amorphous InGaZnO4, Ga atom (bonded to 5 O at 1.83 to 2.06 Å), defect-free, quenched sample 3
functional: r2SCAN with semicore states
remark: such values missed their lab check; a learned potential made the glass
C_Q (e²qQ/h) of ⁷¹Ga: -23.3 MHz